Calculated properties

Within rev-vdW-DF2, the band of the bend of SiH bonded to three Si (2 modes per cell) at the reacting site after the step SiH2* → SiH* + H* (bridging neighbouring atoms of two dimers in one row (Si and Ge)) on otherwise clean Si(001)-2×1 (2.4 nm² cell) (remark: the product may have lower forms) is found to have a harmonic wavenumber (intensity-weighted mean) of 587 cm-1.

C on Si's site next to Ge on Si's site in alpha-quartz SiO2 in P3221 (charge 0, C1 symmetry, local vibrational mode: the highest of 5, in a phonon gap) was studied in HSE06 at r2SCAN's lattice (remark: its lab check passed, but had no case like this), where its harmonic wavenumber equals 1060 cm-1.